First-principles data

With r2SCAN, we obtain for a neutral missing Ag atom (VAg) in Ag3Ge5As4P2 (I-42m, tetragonal) a change of the net moment by a vacancy of 0.00 μB. Calculations on a neutral missing N atom (VN) in Na3W7N12 (P-31m, trigonal) with r2SCAN yield a change of the net moment by a vacancy of 0.00 μB.